Cu2ZrS3 [C2/m] was studied in PET-OMAD-S+D3(BJ) (machine-learned potential), where its volume per atom equals 17 Å³ per atom.
Within PBEsol, orthorhombic Y3Sc2InN6 [Cmmm, no. 65] is found to have a volume per atom of 13 Å³ per atom.